DFT results

Crystal	System	Theory	Remark	Adsorption energy (negative if bound) [eV]
Rh(C2H4)2(acac) adsorbed on Rh(211) precovered with 1.7 acac per nm²	1.78 nm² cell, acac: acetylacetonate	r2SCAN+rVV10//rev-vdW-DF2	the same calculation in rev-vdW-DF2 missed its lab check on clean surfaces; the slab's lower magnetic state isn't used	-2.01